PBEsol+DMFT run on Fe3S8 (R-3) finished: maximum dynamically screened moment of a d shell in the paramagnetic state = 0.412 Bohr magnetons, largest instantaneous d-shell magnetic moment = 1.565 Bohr magnetons
PBEsol+DMFT run on elpasolite CuNaK2F6 finished: maximum dynamically screened moment of a d shell in the paramagnetic state = 1.789 Bohr magnetons, largest instantaneous d-shell magnetic moment = 1.838 Bohr magnetons
PBEsol+DMFT run on PtSnTiSe6 (P312, trigonal) finished: maximum dynamically screened moment of a d shell in the paramagnetic state = 0.000 Bohr magnetons, largest instantaneous d-shell magnetic moment = 1.420 Bohr magnetons
PBEsol+DMFT run on CuAuNi2 (I-4m2, tetragonal) finished: maximum dynamically screened moment of a d shell in the paramagnetic state = 0.354 Bohr magnetons, largest instantaneous d-shell magnetic moment = 1.013 Bohr magnetons
PBEsol+DMFT run on FeCaB (P4/nmm, tetragonal) finished: maximum dynamically screened moment of a d shell in the paramagnetic state = 0.553 Bohr magnetons, largest instantaneous d-shell magnetic moment = 1.747 Bohr magnetons
PBEsol+DMFT run on cubic barium zirconate (Pm-3m, cubic), Pd(Zr) defect, 1 in 8 finished: maximum dynamically screened moment of a d shell in the paramagnetic state = 0.000 Bohr magnetons, largest instantaneous d-shell magnetic moment = 1.107 Bohr magnetons
PBEsol+DMFT run on TiAg2MgSe4 (I-4, tetragonal), neutral Ag(Ti) defect, 32-atom cell finished: maximum dynamically screened moment of a d shell in the paramagnetic state = 0.000 Bohr magnetons, largest instantaneous d-shell magnetic moment = 1.446 Bohr magnetons
PBEsol+DMFT run on Mn2CoGe (P4/mmm) finished: maximum dynamically screened moment of a d shell in the paramagnetic state = 2.359 Bohr magnetons, largest instantaneous d-shell magnetic moment = 2.857 Bohr magnetons